Simulation summary

Compound	Symmetry	System	Theory	Result
hexagonal ZrPdGe	No. 186	-	PET-OMAD-S (machine-learned potential)	bulk modulus 139 GPa
Fe2Rh5Pt	I4/mmm	+3% biaxial strain in the (001) plane, other dimensions held	r2SCAN meta-GGA	computed band gap E_g 0.00 eV
NiPd2CuSn4	C2/m	-	r2SCAN meta-GGA	volume 18.9 Å³/atom
CaNiSi2	R-3m	-	RPA@r2SCAN	relative energy E_rel (reference: Cmcm structure) 33.02 meV per atom
rhombohedral BaPbBr	No. 166	-	r2SCAN+D3(BJ)	C44 20.63 GPa; ν_VRH 0.316
GdBi2O4Cl	P4/mmm	-3% biaxial strain in the (001) plane	PBEsol+SOC	largest on-site spin moment 6.727 μ_B; largest magnitude of the atomic orbital moment μ_L 0.016 μ_B
changchengite (IrBiS)	-	-	DFT (PBEsol)	hole eff. mass (directional harmonic avg.) 0.401 m₀
tetragonal AgCo₄	No. 87	+1.5% biaxial strain in the (001) plane	DFT (PBEsol)	a 5.758 angstrom; c 3.540 angstrom; D_calc 9.723 g/cm^3; average nearest-neighbor distance 2.441 angstrom; minimum distance from Ag to its nearest neighbors 2.567 angstrom; longest Ag–neighbour distance in the first coordination sphere 2.607 angstrom
orthorhombic Mo₄Pd₃Pt	No. 42	-	DFT (PBEsol)	ΔH_f -0.13 eV/atom
tetragonal TaV₄W₅	No. 123	-	DFT (PBEsol)	electronic DOS in a window of about ±0.2 eV centered on the Fermi energy 0.769 states/eV per atom; polycrystalline shear modulus in the Voigt-Reuss-Hill approximation 71.44 GPa; Hill Young's modulus E_H 196.5 GPa; C11 391.9 GPa; C12 192.3 GPa; C13 199.4 GPa
C6H2B2Cl2O4	P-1	at 2 GPa	PBEsol+D3(BJ)	computed band gap E_g 3.20 eV
monoclinic Ti₆NbAl₅	No. 10	-	r2SCAN meta-GGA	a 4.748 angstrom; lattice parameter b 5.939 angstrom; c 6.994 angstrom; D_calc 4.367 g/cm^3; average nearest-neighbor distance 2.778 angstrom; ∠(a, c) of the conventional cell 96.68 °